Calculated properties

Task: estimate the ωB97X-D3(BJ) result for the product complex of the gas-phase ligand exchange VOCl3 + Zn(C2H5)2 → VO(C2H5)Cl2 + Zn(C2H5)Cl (singlet).
Answer: Zn-Cl distance (bond that the reaction forms) 2.14 Å and Zn-Cl Mayer bond order (bond that the reaction forms) 0.94

Task: estimate the DD-PBE0 result for interstitial O2 in a-In2O3 (site by a void, relaxed structure for q = 0: triplet O2, zero metal coordination on each O) (remark: a learned potential made the glass; not checked against measurements, and a related check on crystals missed; one site in one model).
Answer: transition level below conduction band (0/-1) -0.15 eV

Task: estimate the HSE06 on r2SCAN geometries result for an O atom (bonded to 3 In; 3.61 Å from the defect) at interstitial H (charge -1; as a hydroxyl; nearest metals Ga at 2.4 Å, Zn at 2.5 Å, Zn at 2.5 Å, Zn at 2.9 Å and Ga at 3.1 Å) in low-density amorphous structure of InGaZnO4 at 5.53 grams per cubic centimetre (remark: such values missed their lab check; a learned potential made the glass; it may ionize in a larger cell; metals trap two of the electrons, and in HSE06 such forms are almost never as stable as charge +1; includes a lasting rearrangement of the glass).
Answer: quadrupole coupling C_Q of ¹⁷O 3.66 MHz

Task: estimate the r2SCAN+rVV10//rev-vdW-DF2 result for the reaction P2* → 2 P* on Si-terminated MnP-type RhSi(011) (axes b < a < c) (remark: the same calculation in rev-vdW-DF2 missed its lab check).
Answer: activation barrier from the adsorbed reactant 0.40 eV

Q: What does transition-state theory on rev-vdW-DF2//r2SCAN+rVV10 give for tetrakis(dimethylamido)hafnium adsorbed on bare (100) face of TiN (lateral cell area 1.16 nm², under 10 Pa of gas) (remark: not checked against measurements)?
A: The log10 of the equilibrium fractional coverage by the intact molecule, ignoring reactions (250 °C) is 0.0.

Task: estimate the B2GP-PLYP-D3(BJ)//ωB97X-D3(BJ) result for gaseous AsO2(OH) (name: hydroxodioxoarsenic) (remark: not checked against measurements).
Answer: vertical ionization energy 12.20 eV, adiabatic ionization energy 11.59 eV, vertical electron affinity 0.86 eV, adiabatic electron affinity 2.32 eV and anion vertical detachment energy 3.34 eV

Task: estimate the ωB97M-V//ωB97X-D3(BJ) result for the gas-phase dissociation ZrCl3 → ZrCl2 + Cl (remark: not checked against measurements).
Answer: bond dissociation energy at 0 K 5.27 eV

Task: estimate the CCSD(T)//ωB97X-D3(BJ) result for the gas-phase dissociative ionization e⁻ + RuEt → Ru + C2H5⁺ + 2 e⁻ (remark: not checked against measurements; a species has a lower, rearranged form; an atom's spin-orbit lowering may be too small).
Answer: thermochemical threshold energy at 0 K 10.20 eV

Q: What does rev-vdW-DF2//r2SCAN+rVV10 give for the reconstructed clean β-Ga2O3(010) surface after adsorption of 2.9 HBr molecules per nm² (1.37 nm² slab cell)?
A: The shift of the vacuum level from the unmodified surface (against the potential deep in the slab) is -0.15 eV.

Q: What does r2SCAN on HSE06 geometries give for Os in an interstitial position in diamond cubic silicon (charge -1, spin 1/2, about D2d symmetry, nucleus: Os with 10 Si at 2.46 to 2.71 Å, part of the defect and with the most spin)?
A: The net spin on the atom (in its Voronoi cell) is 0.405 electrons.

Q: What does rev-vdW-DF2 give for atomic Al adlayer on Ru(10-11) (slab cell with a surface area of 0.93 nm²) (remark: not checked against measurements)?
A: The mean formation energy per adsorbate (1.1 per nm², against Al(s)) is -1.50 eV, the mean formation energy per adsorbate (4.3 per nm², against Al(s)) is -1.49 eV, the mean formation energy per adsorbate (7.6 per nm², against Al(s)) is -1.48 eV, the mean formation energy per adsorbate (9.7 per nm², against Al(s)) is -1.36 eV, the mean formation energy per adsorbate (11.9 per nm², against Al(s)) is -1.30 eV and the mean formation energy per adsorbate (15.1 per nm², against Al(s)) is -1.20 eV.

Q: What does ωB97M-V/SMD//B3LYP-D4 give for the aqueous cleavage of the Si-N bond of Si(NHSiH3)(OSiH3)(OH)-NHSiH3 (a cluster model of silicon oxynitride) by water (3 further explicit waters, in pure water, associative path) (remark: this method missed its lab check; in ωB97M-V/SMD it lies below a neighboring minimum, so is no barrier from that side)?
A: The Gibbs energy of the first transition state relative to the separated reactants (Si-O forms and 2 H transfers, 25 °C) is 85.7 kJ/mol, the Gibbs energy of the second transition state relative to the separated reactants (H transfer, 25 °C) is 83.0 kJ/mol and the Gibbs energy of the third transition state relative to the separated reactants (Si-N breaks, 25 °C) is 23.4 kJ/mol.

Q: What does r2SCAN+rVV10 give for CF2 adsorbed on dried amorphous SiO2, with strained, exposed Si and 1.4 free OH per nm² (coverage 0.69 per nm², intact) (remark: one small patch, and a learned potential made the glass; the surface is metastable, as it has a lower form; at best metastable, as a reacted form is lower in r2SCAN+rVV10)?
A: The shortest nonbonded distance from adsorbate C to surface H is 1.98 Å and the largest change in C-F bond length on adsorption is -0.014 Å.

Task: estimate the HSE06//r2SCAN+rVV10 result for initially bare monoclinic ZrO2(-111), after adsorbing 6.8 HBr per nm² (1.33 nm² cell) (remark: a rebuilt layer, which a real surface needn't reach).
Answer: highest occupied level of the slab's upper half (relative to vacuum) -7.73 eV and lowest unoccupied level of the slab's upper half (relative to vacuum) -4.23 eV

Task: estimate the harmonic transition-state theory on r2SCAN+rVV10//rev-vdW-DF2 result for the reaction Al(CH3)2ClF* + RhF5* → Rh(CH3)F5* + Al(CH3)ClF* on the Al/Rh-terminated RhAl(110) surface (remark: the same calculation in rev-vdW-DF2 missed its lab check on barriers; only an estimate, as no saddle converged; further bonds break past the saddle).
Answer: log10 of the forward rate constant in s⁻¹ (200 °C, per site at unit coverages) 1.1, log10 of the forward rate constant in s⁻¹ (300 °C, per site at unit coverages) 3.1, log10 of the forward rate constant in s⁻¹ (400 °C, per site at unit coverages) 4.5 and log10 of the backward rate constant in s⁻¹ (300 °C, per site at unit coverages) 13.1

Q: What does r2SCAN+rVV10//rev-vdW-DF2 give for an OH overlayer on the Si-terminated (011) face of IrSi (b < a < c axis setting) (slab cell with a surface area of 1.57 nm²) (remark: not checked against measurements; the surface itself rearranges; lies above a mixture of thinner and denser layers in rev-vdW-DF2; the thin slab's top layer has slid)?
A: The mean formation energy per adsorbate (15.3 per nm², against H2O(g) and H2(g)) is -0.59 eV.

Task: estimate the HSE06 on r2SCAN+rVV10 geometries result for La-doped layered hexagonal Al0.83Sc0.17N (2.08% of cation sites, layers held flat) (zero external stress, random alloy modelled by one Al39Sc8LaN48 SQS) (remark: not checked against measurements).
Answer: energy relative to the wurtzite phase 166.0 meV per formula unit

Q: What does HSE06 (relaxed in HSE06) give for absorbed moisture (a single H2O, molecular or as two -OH groups) in amorphous indium-gallium-zinc oxide with a metal atom ratio of 10:1:1 (void-adjacent site average) (remark: a learned potential made the glass; not checked against measurements, and a related check on crystals missed)?
A: The energy as two hydroxyls less that as the whole molecule is -0.73 eV.

Task: estimate the PBE0-D3(BJ) result for gaseous MoCl4(OH).
Answer: shortest Mo-Cl distance (centre to ligand) 2.211 Å, longest Mo-Cl distance (centre to ligand) 2.321 Å, Mo-O distance (centre to ligand) 1.846 Å, intrinsic atomic orbital charge on the central Mo 1.36 e and Bader charge on the central Mo 2.23 e

Task: estimate the harmonic transition-state theory on r2SCAN+rVV10//rev-vdW-DF2 result for decomposition of adsorbed CNH2 to adsorbed NH2 and adsorbed atomic carbon on Si-terminated NbSi2(10-12) (remark: the same calculation in rev-vdW-DF2 missed its lab check on barriers; the surface itself rearranges).
Answer: log10 of the forward rate constant in s⁻¹ (200 °C) 1.2, log10 of the forward rate constant in s⁻¹ (300 °C) 3.3 and log10 of the forward rate constant in s⁻¹ (400 °C) 4.8

Task: estimate the PBEsol result for Ca/V co-substituted wurtzite AlN with cation-site fractions of 33.3% Ca and 16.7% V (zero external stress, random alloy modelled by one Al24Ca16V8N48 SQS).
Answer: longitudinal sound speed along c at open circuit 7.48 km/s

Q: What does LDA + Landauer transport give for Mn at the Σ11 STGB (boundary plane (332), tilt axis [1-10]) in fcc Cu (substituted for Cu, areal solute concentration 3.34 atoms/nm²) (remark: the same calculation in r2SCAN missed its lab check on pure metals' clean boundaries; the functionals differ widely on the added resistance; what a magnetic solute adds depends strongly on the functional; may not be converged)?
A: The specific resistance of one spin channel alone (spin up) is 0.424 fΩ m² and the specific resistance of one spin channel alone (spin down) is 0.734 fΩ m².

Q: What does r²SCAN give for a Si vacancy in titanium monosilicide (TiSi) (No. 62) (remark: this method missed its lab check on diffusion in compounds; uses lower magnetic states in which it wasn't relaxed)?
A: The migration barrier (along a) is 2.91 eV, the activation energy of diffusion, formation plus migration (along a, stoichiometric crystal at 300 °C) is 5.23 eV, the migration barrier (along b) is 0.79 eV, the activation energy of diffusion, formation plus migration (along b, stoichiometric crystal at 300 °C) is 3.10 eV, the migration barrier (along c) is 2.91 eV and the activation energy of diffusion, formation plus migration (along c, stoichiometric crystal at 300 °C) is 5.23 eV.

Q: What does r2SCAN-D4//ωB97X-D3(BJ) give for gaseous ZrCl(NMe2) (name: chloro(dimethylamido)zirconium) (remark: not checked against measurements; a ground state's spin is unsure)?
A: The vertical ionization energy is 6.46 eV, the adiabatic ionization energy is 6.16 eV, the vertical electron affinity is 0.61 eV and the adiabatic electron affinity is 0.70 eV.

Q: What does HSE06 give for C in an interstitial position in alpha-aluminium oxide (total spin moment of 0 μB in the 0 charge state and 1 μB in the -1 charge state)?
A: The mass-weighted displacement ΔQ between the charge states (0/-1) is 2.32 amu^½ Å and the largest displacement of an atom between the charge states (0/-1) is 0.31 Å.

Task: estimate the LAK + Boltzmann transport with a constant relaxation time result for YNiAl4 (Cmcm) (r2SCAN structure, axes a < c < b) (remark: the same calculation in r2SCAN missed its lab check on Hall coefficients for a constant mean free path; so anisotropic that a polycrystal's value can lie far from the mean).
Answer: ordinary weak-field Hall coefficient at 295 K (negative if electron-like) (field along a) 2.25 ×10⁻¹⁰ m³/C, ordinary weak-field Hall coefficient at 295 K (negative if electron-like) (field along b) 0.534 ×10⁻¹⁰ m³/C, ordinary weak-field Hall coefficient at 295 K (negative if electron-like) (field along c) 1.07 ×10⁻¹⁰ m³/C and ordinary weak-field Hall coefficient at 295 K (negative if electron-like) (averaged over directions) 1.28 ×10⁻¹⁰ m³/C

Task: estimate the r2SCAN + a Boltzmann size-effect model result for hafnium nickel silicide (HfNi2Si2) (No. 139) ((001)-oriented single crystal, current direction [100], completely diffuse boundary scattering at the surfaces) (remark: not checked against measurements; its bulk resistivity comes from a calculation that missed its lab check).
Answer: square-wire resistivity at 295 K (5 nm wide) 44.9 μΩ cm, square-wire resistivity at 295 K (10 nm wide) 29.6 μΩ cm and square-wire resistivity at 295 K (20 nm wide) 22.0 μΩ cm

Q: What does scalar-relativistic r2SCAN give for an isolated I⁰–Tl⁰ atom pair (different orbitals for different spins, lowest state found)?
A: The expectation value of S² (1.5 Å apart) is 0.00, the expectation value of S² (1.6 Å apart) is 0.00, the expectation value of S² (1.8 Å apart) is 0.00, the expectation value of S² (2 Å apart) is 0.00, the expectation value of S² (2.2 Å apart) is 0.00 and the expectation value of S² (2.4 Å apart) is 0.00.

Q: What does rev-vdW-DF2 give for the reaction Al(C2H5)2(Cp)* → Al(C2H5)2* + (Cp)* on Al/Sc-terminated Al3Sc(111) (remark: this method puts whole depositions too far uphill)?
A: The reaction energy (each species adsorbed separately) is -1.00 eV.

Task: estimate the scalar-relativistic r2SCAN result for an isolated In⁰–Ba⁰ atom pair (energetically most favorable electronic state identified).
Answer: energy of the next electron configuration found above the lowest (1.1 Å apart) 0.79 eV, energy of the next electron configuration found above the lowest (1.2 Å apart) 0.93 eV, energy of the next electron configuration found above the lowest (1.3 Å apart) 0.85 eV, energy of the next electron configuration found above the lowest (1.4 Å apart) 0.76 eV, energy of the next electron configuration found above the lowest (1.5 Å apart) 0.72 eV and energy of the next electron configuration found above the lowest (1.6 Å apart) 0.70 eV

Q: What does rev-vdW-DF2 give for Ni/Si-terminated NiSi(111) with adsorbed CH3CH(CH3)NCH2?
A: The shortest bond from adsorbate C to surface Si is 1.95 Å, the shortest bond from adsorbate N to surface Si is 1.94 Å, the C-N bond length within the adsorbate is 1.51 Å and the C-C bond length within the adsorbate is 1.52 Å.

Q: What does r²SCAN give for C on As's site at the Ga core of the Lomer edge dislocation in GaAs (F-43m) (Burgers vector 1/2⟨110⟩, line along ⟨110⟩, glide plane (001), core structure: 5/7 ring, one defect per 16.0 Å of line) (remark: the crystal between the cell's cores is strongly sheared)?
A: The distance from C to its nearest atom (at the core, charge -1) is 1.98 Å, the Löwdin charge of C (at the core, charge -1) is -0.78 e, the distance of its best site from the core's centre (charge -1) is 5.8 Å and the excess Voronoi volume of its best site in the clean core (charge -1) is -7.2 %.